When BaTeF<sub>6</sub> (C2/m, no. 12) (with the lattice vectors of SrTeF<sub>6</sub>) is calculated with DFT (PBEsol) (remark: doubtful: a control may not isolate what it is meant to, or may not be quite as described), the theoretical bandgap is 4.2 eV.

When TaIrCu4 (F-43m) is calculated with DFT (PBEsol), the ν<sub>VRH</sub> is 0.314, the longitudinal wave velocity of the polycrystalline aggregate is 5.166 km/s, the transverse acoustic velocity v<sub>T</sub> in polycrystalline form is 2.693 km/s and the Debye temperature Θ<sub>D</sub> from the average sound velocity is 387.3 K.

We ran TASK on GdKTe<sub>2</sub> (R-3m, no. 166) (-0.8% [0001] uniaxial strain) and found that its largest atomic spin magnetic moment is 6.784 Bohr magnetons.

When Be<sub>4</sub>CdTe<sub>5</sub> (I-4m2, no. 119) is calculated with r2SCAN meta-GGA, the formation enthalpy is -0.4 eV per atom.